Q: What does the Bethe-Salpeter equation for an X-ray absorption spectrum (on r²SCAN's bands) give for Rb2AgPS4 in P-1 (remark: at one of S's 4 sites)?
A: The BSE absorption cross-section at the first S K-edge peak is 0.24 Mb.

Q: What does the Bethe-Salpeter equation for an X-ray absorption spectrum (on r²SCAN's bands) give for defect chalcopyrite Ga<sub>2</sub>S<sub>4</sub>Zn?
A: The BSE absorption cross-section at the first S K-edge peak is 0.30 Mb.

Q: What does the Bethe-Salpeter equation for an X-ray absorption spectrum (on r²SCAN's bands) give for DyNaS<sub>2</sub> in R-3m?
A: The BSE absorption cross-section at the first S K-edge peak is 0.21 Mb.

Task: estimate the the Bethe-Salpeter equation for an X-ray absorption spectrum (on r²SCAN's bands) result for In<sub>3</sub>S<sub>6</sub>Y in P2<sub>1</sub>/m (remark: at one of S's 6 sites).
Answer: BSE absorption cross-section at the first S K-edge peak 0.26 Mb

Task: estimate the the Bethe-Salpeter equation for an X-ray absorption spectrum (on r²SCAN's bands) result for Ag<sub>2</sub>CdSSiTe<sub>3</sub> in Cm.
Answer: BSE absorption cross-section at the first S K-edge peak 0.25 Mb

Q: What does the Bethe-Salpeter equation for an X-ray absorption spectrum (on r²SCAN's bands) give for Cu<sub>3</sub>SSe<sub>3</sub>Ta in R3m?
A: The BSE absorption cross-section at the first S K-edge peak is 0.34 Mb.

Task: estimate the the Bethe-Salpeter equation for an X-ray absorption spectrum (on r²SCAN's bands) result for AuKO<sub>8</sub>S<sub>2</sub> in C2/c.
Answer: BSE absorption cross-section at the first S K-edge peak 0.79 Mb

Q: What does the Bethe-Salpeter equation for an X-ray absorption spectrum (on r²SCAN's bands) give for HfP2S6 in Fdd2?
A: The BSE absorption cross-section at the first S K-edge peak is 0.35 Mb.